First-principles data

r²SCAN predicts that BaNi2Ga9 intermetallic in P6/mmm has a formation energy of -0.33 eV/atom.
r2SCAN+U gives SrLa3Ni2O8 (strontium lanthanum nickel oxide) in Amm2 a magnetisation of 0.19 T.
r2SCAN+SOC gives KPb2InBr6 (potassium lead indium bromide) in R3 a valence spin splitting of 0.00 meV, a valence spin splitting coefficient α of 0.06 eV Å, a conduction spin splitting of 250 meV and a conduction spin splitting coefficient α of 1.6 eV Å.
HSE06 predicts that YScRuSi2 (yttrium scandium ruthenium silicide) in I-4m2 has a calculated band gap of 0.00 eV.